Crystal  Space group  Functional  Mean Bader charge (Y) [e]  Mean Bader charge (Au) [e]  Mean Bader charge (Bi) [e]
Y3Au3Bi4  I-43d  r2SCAN+rVV10  1.76  -1.24  -0.39